Calculated properties

GGA-PBEsol predicts that the (001) intermetallic BaSr4Ca8 surface (C2/m, no. 12) (d_slab = 16.4 Å) has a D(E) averaged from about 0.2 eV below to about 0.2 eV above EF of 1.265 states/eV per atom.